Compound & Space group & System & Theory & Remark & Result \\
\hline
diamond cubic Si & Fd-3m & vanadium (V, which isn't a vacancy) on Si's site, charge -1, spin 1, about Td symmetry, nucleus: Si with 4 Si at 2.34 to 2.36 Å, 3.88 Å from the atom with the most spin, mean of 12 alike & r²SCAN on HSE06 geometries & - & net spin on the atom (in its Voronoi cell) 0.006 electrons \\
rutile tin(IV) oxide & P4$_{2}$/mnm & v$_{Sn}$–F$_{O}$, charge -2, spin 1/2, about C1 symmetry, nucleus: Sn with 6 O at 1.93 to 2.12 Å, 2.1 Å from the atom with the most spin & r²SCAN on HSE06 geometries & - & net spin on the atom (in its Voronoi cell) -0.006 electrons \\
hexagonal La2O3 & P-3m1 & vacancy of La, charge -2, spin 1/2, about Cs symmetry, nucleus: La with 7 O at 2.33 to 2.78 Å, 2.78 Å from the atom with the most spin & DFT-HSE06 & this charge is never the stable one; the state is in doubt & net spin on the atom (in its Voronoi cell) -0.001 electrons; net p spin on the atom (in its PAW sphere) 0.001 electrons; net d spin on the atom (in its PAW sphere) -0.001 electrons \\
4H-carborundum & - & v$_{Si}$–N$_{C}$, 4H polytype, charge -2, spin 1/2, on the hexagonal site of C and the quasi-cubic site of Si, about C1 symmetry, nucleus: Si with 4 C at 1.83 to 1.90 Å, 1.83 Å from the atom with the most spin, the higher in isotropic coupling's size of 2 such & DFT-HSE06 & - & net spin on the atom (in its Voronoi cell) 0.004 electrons; net s spin on the atom (in its PAW sphere) -0.004 electrons; net p spin on the atom (in its PAW sphere) -0.009 electrons; net d spin on the atom (in its PAW sphere) 0.010 electrons \\
monoclinic hafnium(IV) oxide & - & Co$_{Hf}$ defect, charge -1, spin 2, about C1 symmetry, nucleus: Co with 5 O at 1.92 to 2.26 Å, part of the defect and with the most spin & DD-PBE0 on HSE06 geometries & - & net spin on the atom (in its Voronoi cell) 3.173 electrons \\
α-quartz SiO2 & P3221 & vacancy of O next to a vacancy of Si, charge -1, spin 1/2, about C1 symmetry, nucleus: Si with 4 O at 1.60 to 1.62 Å, 6.52 Å from the atom with the most spin & DD-PBE0 on HSE06 geometries & - & net spin on the atom (in its Voronoi cell) 0.001 electrons \\
monoclinic zirconium(IV) oxide & P2$_{1}$/c & H$_{i}$–F$_{O}$, charge +1, spin 1/2, on the O site with 3 Zr at a mean 2.09 Å, about C1 symmetry, nucleus: Zr with 6 O at 2.11 to 2.21 Å and 1 F at 2.23 Å, with the most spin & DFT-HSE06 & this charge is never the stable one & net spin on the atom (in its Voronoi cell) 0.401 electrons; net s spin on the atom (in its PAW sphere) 0.032 electrons; net p spin on the atom (in its PAW sphere) 0.001 electrons; net d spin on the atom (in its PAW sphere) 0.296 electrons; net f spin on the atom (in its PAW sphere) 0.001 electrons \\
sinoite (disilicon dinitride oxide) & - & v$_{Si}$–F$_{O}$, charge -1, spin 1, about C1 symmetry, nucleus: F with 1 Si at 1.58 Å, part of the defect, 3.01 Å from the atom with the most spin & DFT-HSE06 & - & net spin on the atom (in its Voronoi cell) 0.001 electrons; net p spin on the atom (in its PAW sphere) 0.001 electrons \\
zircon-type hafnium(IV) silicate & - & H$_{i}$–v$_{O}$, charge -2, spin 1/2, about C1 symmetry, nucleus: Hf with 1 H at 1.86 Å and 6 O at 2.20 to 2.64 Å, with the most spin & r²SCAN on HSE06 geometries & - & net spin on the atom (in its Voronoi cell) 0.343 electrons \\
germanium-I & - & Ge$_{i}$ defect, at the measured lattice, charge +1, spin 1/2, about Cs symmetry, nucleus: Ge with 4 Ge at 2.41 to 2.45 Å, 2.41 Å from the atom with the most spin & r²SCAN on HSE06 geometries & this charge is never the stable one & net spin on the atom (in its Voronoi cell) 0.050 electrons \\
beta-trisilicon tetranitride & - & v$_{Si}$ defect, charge -1, spin 1/2, about C1 symmetry, nucleus: Si with 4 N at 1.69 to 1.74 Å, 1.69 Å from the atom with the most spin & DFT-HSE06 & - & net spin on the atom (in its Voronoi cell) 0.011 electrons; net s spin on the atom (in its PAW sphere) -0.003 electrons; net p spin on the atom (in its PAW sphere) -0.004 electrons; net d spin on the atom (in its PAW sphere) 0.010 electrons \\
zinc-blende SiGe & F-43m & vacancy of Si, an ordered alloy, charge -1, spin 3/2, about Td symmetry, nucleus: Ge with 3 Si at 2.42 Å, with the most spin, mean of 4 alike & r²SCAN on HSE06 geometries & - & net spin on the atom (in its Voronoi cell) 0.341 electrons \\